When the gas-phase reaction Co(iPr-amd)2 → Co(CH3CH(CH3)NC(CH3)NCHCH3)(iPr-amd) + CH3 (iPr-amd: N,N'-diisopropylacetamidinate) is calculated with r2SCAN+rVV10//PBE0-D3(BJ) (remark: not checked against measurements; a ground state's spin is unsure), the reaction enthalpy ΔrH at T = 298 K is 243.2 kJ/mol.
We ran r2SCAN-D4//PBE0-D3(BJ) on the gas-phase reaction TaCl4(OtBu) → TaCl4(OH) + Me2C=CH2 (remark: not checked against measurements) and found that its reaction enthalpy ΔHr at T = 298 K is 93.7 kJ/mol.
When the gas-phase reaction Al(CH2CHCH2)(N(CH3)2)2 → Al(CH2CHCH)(N(CH3)2) + HN(CH3)2 is calculated with PBE0-D3(BJ) (remark: not checked against measurements), the reaction enthalpy ΔrH at T = 298 K is 163.9 kJ/mol and the entropy change of the reaction at 298 K and 1 bar is 154 J/(mol K).
We ran CCSD(T)//ωB97X-D3(BJ) on the gas-phase abstraction reaction of MoF₅ with CH₃ to give MoF₄ and CH₃F (remark: the same calculation in ωB97M-V missed its lab check on transition metals' reaction enthalpies) and found that its enthalpy change of the reaction at 298 K is -69.4 kJ/mol.
We ran ωB97M-V//PBE0-D3(BJ) on the gas-phase reaction Al(hfac)Cl2 → Al(CF3)Cl2 + CF3C(O)CHCO (hfac: hexafluoroacetylacetonate) (remark: not checked against measurements) and found that its reaction enthalpy ΔrH at T = 298 K is 352.3 kJ/mol.
We ran PBE0-D3(BJ) on the gas-phase reaction CH3CHCCCH2 → CH2CCCCH2 + H2 (remark: not checked against measurements) and found that its reaction enthalpy ΔrH at T = 298 K is 166.9 kJ/mol and its entropy change of the reaction at 298 K and 1 bar is 106 J/(mol K).
We ran PBE0-D3(BJ)//ωB97X-D3(BJ) on the gas-phase reaction MoO2Br2 + cyclo[NHSiH2NHSiH2] → MoO2(NHSiH2NHSiH2Br)Br (second reactant: a molecular model of a silazane ring of two Si; surface modeled: silicon nitride) (remark: not checked against measurements; the new group bends back onto the metal, which a surface may not allow; a structure keeps a stray imaginary mode) and found that its enthalpy change of the reaction at 298 K is -103.0 kJ/mol.
We ran PW6B95-D3(BJ)//ωB97X-D3(BJ) on SnCl₄ + HCOOH → Sn(HCOO)Cl₃ + HCl (gas-phase protonolysis) and found that its enthalpy change of the reaction at 298 K is 33.7 kJ/mol.
We ran ωB97M-V//ωB97X-D3(BJ) on the gas-phase abstraction Ir(EtCp)(chd) + CH3 → Ir(cyclo[C(CH2CH2)CHCHCHCH])(chd) + CH4 (chd: 1,3-cyclohexadiene) (remark: this method missed its lab check on transition metals' reaction enthalpies) and found that its enthalpy change of the reaction at 298 K is -15.9 kJ/mol, its Gibbs free energy of reaction at 100 °C and 1 bar is -15.4 kJ/mol, its Gibbs free energy of reaction at 200 °C and 1 bar is -15.4 kJ/mol, its Gibbs free energy of reaction at 300 °C and 1 bar is -15.3 kJ/mol and its Gibbs free energy of reaction at 400 °C and 1 bar is -15.3 kJ/mol.
When the gas-phase reaction Ga(OMe) → GaH + HCHO is calculated with ωB97M-V//PBE0-D3(BJ) (remark: not checked against measurements), the reaction enthalpy ΔHr at T = 298 K is 213.8 kJ/mol, the ΔrG (298 K, 1 bar) is 178 kJ/mol, the ΔrG (500 K, 1 bar) is 151 kJ/mol and the ΔrG (700 K, 1 bar) is 124 kJ/mol.
When the gas-phase reaction SnH3Br → SnH2 + HBr is calculated with PBE0-D3(BJ) (remark: not checked against measurements), the reaction enthalpy ΔHr at T = 298 K is 181.1 kJ/mol and the ΔrS(298 K, 1 bar) is 140 J/(mol K).
We ran CCSD(T)//PBE0-D3(BJ) on the gas-phase reaction cyclo[CH(SiH3)CHCHCHCH] → CpH + SiH2 (remark: not checked against measurements) and found that its reaction enthalpy ΔrH at T = 298 K is 239.7 kJ/mol.